Y3FeAl3Si2 (P-62m), Ga substituting for Si, 1 in 6 by LDA → DOS near E<sub>F</sub> (about ±0.4 eV) 0.571 states/eV per atom
ordered Zn<sub>0.4</sub>Hg<sub>0.6</sub>Se<sub>0.2</sub>Te<sub>0.8</sub> (C2, #5) by r2SCAN (remark: doubtful: the gap is so narrow that the bands may be inverted) → reciprocal of the direction-averaged inverse hole effective mass 0.057 m₀
ordered Cd<sub>0.4</sub>Hg<sub>0.4</sub>Zn<sub>0.2</sub>S (Cm, #8), neutral V<sub>Cd</sub> (site 1 of 2), supercell size: 50 atoms, reference: pure elements by PET-OMat-S (machine-learned potential) → E<sub>f</sub> 3.0 eV
Sc4RhPt2Pd (R-3m), neutral Pt-on-Pd antisite, 32-atom cell, from the pure elements by HSE06 (remark: doubtful: it includes the strain energy of another functional's geometry) → E<sub>f</sub> -0.5 eV
Al<sub>4</sub>Ni<sub>2</sub>PtCo (I4/mmm, #139) by HSE06 → DOS near E<sub>F</sub> (about ±0.4 eV) 0.187 states/eV per atom, spin polarization ratio near the Fermi energy 17.03 %, largest atomic spin magnetic moment 1.613 μB
GaAl4B3N8 (Cm) by HSE06 → computed largest gap near E<sub>F</sub> 5.531 eV, computed HOMO-LUMO gap 5.531 eV
MgTe (R-3m, #166), atomically thin sheet, number of layers: 3 by HSEsol → computed energy band gap 3.1 eV [expt.: bulk MgTe (phase not stated): band gap = 3.5 eV (approximate)]
W5MoN6 (P3m1), Ta substituting for W (site 5 of 5), 1 in 20 by PET-MAD-S 1.6 (machine-learned potential) → energy of substitution -1.4 eV
ordered Hf<sub>0.5</sub>Zr<sub>0.5</sub>SSe (P3m1, #156), I<sub>Se</sub> (site 4 of 4), 1-in-16 replacement by HISS (remark: doubtful) → total spin moment per cell 0.500 μB, largest atomic spin magnetic moment 0.060 μB
InPt<sub>4</sub>Sc<sub>3</sub> (R-3m, #166), (10-10) surface plane, thickness t = 5.3 Å by r2SCAN → average nearest-neighbor distance 2.645 Å, distance between the top and bottom atomic planes of the slab 3.994 Å, shortest interatomic distance 2.525 Å
Ru<sub>2</sub>VSi (P4/mmm, #123) by r2SCAN → largest atomic spin magnetic moment 1.079 μB
AlCuCaBa (R3m, #160), Zn<sub>Al</sub>, 1-in-7 replacement by r2SCAN → DOS near E<sub>F</sub> (about ±0.4 eV) 0.853 states/eV per atom